{"formula": "Ba1 O7 Sr1 Ta2", "sg": "Immm", "case": "neutral vacancy on the barium sublattice (VBa), at the Ba-rich extreme", "xc": "DFT-r2SCAN", "energy of formation with atoms fixed at their unrelaxed positions [eV]": 11.32}
{"formula": "CrB₂ contact to AlN(0001̄)", "xc": "DFT-r2SCAN", "specific interfacial energy [J m-2]": 1.59}
{"formula": "Re4 Si7", "sg": "Cm", "case": "hole transport", "xc": "r²SCAN with spin–orbit coupling", "remark": "The undoped crystal's own electrons and holes change the coefficient by 10 μV/K or more up to 10¹⁹ per cm³ at 300 K, up to 10²⁰ at 600 K and up to 10²⁰ at 900 K, and the second set's often at heavier doping and lower temperature too. Those values, of which some even have their sign reversed, hang on the overlap, and on giving electrons and holes the same relaxation time. HSE06 gives these bands a gap of 0.25 eV", "thermopower at 900 K for a doping level of 1e+19 cm⁻³ [uV/K]": -7}
{"formula": "Y2 Zn1 Zr1", "sg": "P4/mmm", "xc": "DFT-r2SCAN", "remark": "The state that began with all its spins parallel has lost its moments, and lies 27 meV per spin above this order in r2SCAN, which is far less than parallel spins do in the model. So its spins don't follow the model, and none of these values can be relied on", "max. magnon speed [km s⁻¹]": 110}
{"formula": "Co1 Cr1 Si1", "sg": "Pnma", "case": "neutral vacancy on the silicon sublattice (VSi), at the Si-rich extreme", "xc": "DFT-r2SCAN", "ΔE_f [eV]": 4.03}
{"formula": "Au1 Pd1 Y1 Zn1", "sg": "R3m", "case": "Mössbauer hyperfine parameters of 197Au", "xc": "DFT-r2SCAN", "nuclear quadrupole splitting of Au [mm/s]": 1.92, "zz component of the Au electric-field-gradient tensor in its principal axis system [×10²¹ V/m²]": 18.1, "electric field gradient asymmetry η at the gold nucleus": 0.00}
{"formula": "shcherbinaite (V₂O₅)", "case": "titanium substituting for vanadium (Ti_V), optimal growth conditions for forming the defect", "xc": "r²SCAN+rVV10 with HSE06 band edges", "E_f(q = +3, E_F = E_VBM) [eV]": -0.24, "E_f(q = +1, E_F = E_VBM) [eV]": 0.45}
{"formula": "N6 Sc5 Y1", "sg": "C2/m", "case": "oxygen substituting for nitrogen (ON), 4i, frac. coords. 0.26 0 0.74, growth conditions minimizing the defect's E_form", "xc": "r²SCAN with HSE06 band edges", "remark": "further charges may be stable; Its formation energy is below zero at every Fermi level, so either the crystal takes up this defect in bulk, or a competing phase that would limit it isn't listed", "E_f(q = 0, E_F = E_VBM) [eV]": -0.43}
{"formula": "La3 Ni1 Pt2 Rh6", "sg": "R3̄m", "xc": "DFT-r2SCAN", "zz component of the Pt electric-field-gradient tensor in its principal axis system [×10²¹ V/m²]": -14.0, "electric field gradient asymmetry η at the platinum nucleus": 0.00}
{"formula": "Rb2CuV2O4(PO4)2", "sg": "P21/c", "case": "at 300 K", "xc": "DFT-r2SCAN", "phononic part of the thermal conductivity for heat flow along the crystallographic a axis [W m⁻¹ K⁻¹]": 0.84, "lattice thermal conductivity along the b axis [W m⁻¹ K⁻¹]": 1.1, "lattice part of the thermal conductivity along c [W m⁻¹ K⁻¹]": 1.1}
{"formula": "Br8 Cs2 Hg2 Ni1", "sg": "C2/m", "xc": "r²SCAN+U+rVV10", "formation energy per atom [eV per atom]": -1.02}
{"formula": "cubic NbC(100)/monoclinic B₄C(010)", "xc": "r²SCAN+rVV10", "remark": "this method failed a lab check: work of separation", "ideal work of separation [J m-2]": 2.10}
{"formula": "B1 Ga7 N8", "sg": "Cm", "case": "interstitial gallium (Gaᵢ), optimal growth conditions for forming the defect", "xc": "r²SCAN with HSE06 band edges", "remark": "further charges may be stable", "E_f(q = +2, E_F = E_VBM) [eV]": 0.14}
{"formula": "Hf1 Pd4 Sb4 Ti2", "sg": "I4̄2m", "xc": "DFT-r2SCAN", "remark": "signs depend on the cell's orientation", "Pockels coefficient r41 [pm/V]": 0.06, "Pockels coefficient r63 [pm/V]": -0.05}
{"formula": "Al2 Se2 Te1", "sg": "I4₁md", "xc": "r²SCAN and r²SCAN+rVV10", "remark": "signs depend on the cell's orientation", "electronic contribution to the electro-optic coefficient r51 [pm/V]": 0.12, "electronic contribution to the electro-optic coefficient r13 [pm/V]": 0.12}
{"formula": "Au1 Ba12 Pd5", "sg": "C2/m", "xc": "r²SCAN+rVV10", "zz component of the Au electric-field-gradient tensor in its principal axis system [×10²¹ V/m²]": -2.58, "electric field gradient asymmetry η at the gold nucleus": 0.02, "Au quadrupolar coupling constant C_Q (absolute value) [MHz]": 34.1, "highest NQR transition frequency for Au [MHz]": 17.1}